Simulation summary

Within r2SCAN ΔSCF on r2SCAN+rVV10 geometries, a surface Ta atom (bonded to 5 N, and to Cl of the adsorbate; 0.6 Å below the adsorbate-free surface's top heavy atom; one of 3 alike) beside intact adsorbed SiHCl3 on clean cubic TaN(100) in a distorted geometry (at a coverage of 0.65/nm²) (remark: its lab check passed, but had no case like this; the thin slab distorts; the surface is metastable, as it has a lower form; partly dissociated, with a bond stretched by over 18%; the slab is probably too thin, so it may be 0.4 eV off; at best metastable, as a reacted form is lower) is found to have a Ta 4f7/2 binding energy shift relative to the substrate peak of -0.02 eV, an initial-state Ta 4f7/2 chemical shift referenced to the substrate signal of -0.12 eV and a core-hole screening contribution to the Ta 4f7/2 BE shift relative to the substrate signal of 0.10 eV. A Ta atom (bonded to 5 F, and to Ni of the surface) of intact adsorbed TaF5 on pristine (010) facet of Pnma NiSi (smallest lattice constant b) (at a coverage of 0.89/nm²) was studied in PBEsol ΔSCF on r2SCAN+rVV10 geometries (remark: not checked against measurements; the thin slab distorts; the surface is metastable, as it has a lower form; partly dissociated, with a bond stretched by over 18%; at best metastable, as a reacted form is lower; less sure for a transition metal in a compound), where its work-function-corrected Ta 4f7/2 binding energy shift vs. Ta with 5 bonded F neighbours in TaF₅ vapour (Φ of the adsorbate-free surface added) equals -4.66 eV.